{"compound": "Ta((CH3)3CN)(N(CH3)2)3(NH2) adsorbed on N-terminated ε-TaN(10-11)", "method": "RPBE//rev-vdW-DF2", "remark": "the same calculation in rev-vdW-DF2 missed its lab check", "E_form using solid Ta and CH4, NH3 and H2 gases as references [eV]": 8.68}
{"compound": "PO adsorbate on Rh(111)", "method": "rev-vdW-DF2", "remark": "this method missed its lab check", "energy of formation from H2O(g), PH3(g) and H2(g) [eV]": -2.24}
{"compound": "F_O defect in a-In-Ga-Zn-O with a cation ratio of In:Ga:Zn = 5:1:6", "system": "at an O site originally bonded to Ga at 1.87 Å, Zn at 2.02 Å, Zn at 2.10 Å, Zn at 2.14 Å, Fermi level at the conduction band minimum, against ½F2 and ½O2", "method": "r2SCAN", "remark": "a learned potential made the glass; not checked against measurements; one site in one model; may include the glass's own relaxation; in a larger cell the conduction band may take its electrons", "formation energy at charge -1 [eV]": 0.07}
{"compound": "AlH(EtCp) adsorbed on Al/Co-terminated CoAl(110)", "method": "rev-vdW-DF2", "remark": "this method missed its lab check; some starts fell apart, so it may be short-lived", "E_f [reference phases: Al(s), CH4(g), H2(g)] [eV]": 4.50}